[SevenNet-l3i5+D3(BJ) (machine-learned potential)] Zn2Si3O8 [C2/m], neutral Si interstitial, 39-atom cell, from the pure elements: defect formation enthalpy ΔHf = 0.71 eV
[DFT (PBEsol)] Au3 Mg2 Sc2 Zn1 [P4̄m2, No. 115], neutral Au_Zn defect, 32-atom host supercell, chemical potentials taken from the elemental phases: defect formation enthalpy ΔHf = -0.85 eV
[hybrid DFT (HSE06)] MgCd3S3Te [Cm], neutral S vacancy (site 4 of 6), 32-atom cell, from the pure elements (remark: doubtful: it includes the strain energy of another functional's geometry): defect formation enthalpy ΔHf = 2.80 eV
[DFT (r2SCAN)] SnGe2SiO8 [Cmmm], neutral Sn-on-Ge antisite, 24-atom cell, from the pure elements (remark: doubtful): defect formation enthalpy ΔHf = 0.50 eV
[HSE06+D3(BJ)] Mo3VS6Se2 [P3m1], neutral O interstitial, 36-atom cell, from the pure elements (remark: doubtful: it includes the strain energy of another functional's geometry): defect formation enthalpy ΔHf = -0.31 eV
[DFT (PBEsol)] Al1 Hf2 Si2 [Immm, No. 71], neutral V_Si defect, 30-atom host supercell, chemical potentials taken from the elemental phases: defect formation enthalpy ΔHf = 1.60 eV
[DFT (LDA)] Ag2 Al1 Cu1 Se4 [I4̄, No. 82], neutral Se_Ag defect (site 1 of 2), 32-atom host supercell, chemical potentials taken from the elemental phases (remark: doubtful: it includes the strain energy of another functional's geometry): defect formation enthalpy ΔHf = 0.60 eV
[hybrid DFT (HSE06)] Br1 Cl1 Cs2 F2 [I4mm, No. 107], neutral V_Cs defect (site 1 of 2), 30-atom host supercell, chemical potentials taken from the elemental phases (remark: doubtful: it includes the strain energy of another functional's geometry): defect formation enthalpy ΔHf = 5.82 eV
[DFT (PBEsol)] In1 Li1 O8 Rh4 [F4̄3m, No. 216], neutral Hᵢ defect, 28-atom host supercell, chemical potentials taken from the elemental phases: defect formation enthalpy ΔHf = 0.82 eV
[r2SCAN+rVV10] ordered Hf₀.₅Zr₀.₅Ni₂ [F4̄3m, No. 216], neutral V_Hf defect, 24-atom host supercell, chemical potentials taken from the elemental phases: defect formation enthalpy ΔHf = 0.88 eV
[DFT (PBEsol)] Mo1 Nb14 Ta1 [P4/mmm, No. 123], neutral V_Nb defect (site 3 of 5), 32-atom host supercell, chemical potentials taken from the elemental phases: defect formation enthalpy ΔHf = 2.88 eV
[AM05] Al1 Ba2 Mg3 [R3̄m, No. 166], neutral Ba_Mg defect, 24-atom host supercell, chemical potentials taken from the elemental phases (remark: doubtful: it includes the strain energy of another functional's geometry): defect formation enthalpy ΔHf = 0.56 eV